Simulation summary

Rh(111) (clean surface), C atom (bonded to 3 H and C; C-C 1.51 Å) of intact adsorbed acetylacetone (enol), coverage 1.01 per nm²
functional: r2SCAN ΔSCF on r2SCAN+rVV10 geometries
remark: not checked against measurements
core-level C 1s binding-energy shift (relative to C bonded to 3 H and C in gaseous Hacac, 1.50 Å from its heavy neighbour, after adding the adsorbate-free surface's work function): -1.47 eV
initial-state part of the C 1s shift (relative to C bonded to 3 H and C in gaseous Hacac, 1.50 Å from its heavy neighbour, after adding the adsorbate-free surface's work function): 0.80 eV
final-state (screening) part of the C 1s shift (relative to C bonded to 3 H and C in gaseous Hacac, 1.50 Å from its heavy neighbour, after adding the adsorbate-free surface's work function): -2.27 eV

initially bare Pt(110), after adsorbing 4.6 Cl per nm², removal of one surface atom as PtCl2(g), 0.87 nm² cell
functional: rev-vdW-DF2//r2SCAN+rVV10
remark: not checked against measurements; an upper bound; its electronic state is in doubt; r2SCAN+rVV10's magnetism here may be an artefact
E_rem, lowest value among the sites found, any ligands sourced from the surface: 4.98 eV